AM05 predicts that Ag_Cu in copper(I) tetracyanoborate (CuBC4N4) [P-43m] (sublattice concentration 1/4) (remark: doubtful: it includes the strain energy of another functional's geometry) has a substitution energy E_sub of 0.9 eV.

optB88-vdW predicts that MgYCu [P-62m] has a mean density of states in a window of roughly ±0.4 eV centred on EF of 0.829 states/eV per atom.

TPSSh gives RbKAgP [Amm2] a calculated largest gap near EF of 1.715 eV and a calculated energy of the lowest unoccupied state relative to the highest occupied state of 1.715 eV.

r2SCAN+rVV10 gives Cu_Au in Sc5Co2Au [Fmmm] (sublattice concentration 1/4) a mean density of states in a window of roughly ±0.4 eV centred on EF of 0.950 states/eV per atom.

r2SCAN gives BaEuCu2Ga4 [Amm2] a net magnetization of 0.9 μ_B/atom.

HSE06 predicts that a neutral Ti-on-Zn antisite in Sc2TiZnN [P4/mmm] (30-atom cell) has a mean density of states in a window of roughly ±0.4 eV centred on EF of 0.418 states/eV per atom.

TPSS predicts that IrPtNi2Si4 [Pm] has a mean density of states in a window of roughly ±0.4 eV centred on EF of 0.265 states/eV per atom.

r2SCAN gives the (11-20) face of molybdenum monoarsenide (MoAs) [P-6m2] (10.0 Å slab) an E_vac − EF of 4.7 eV.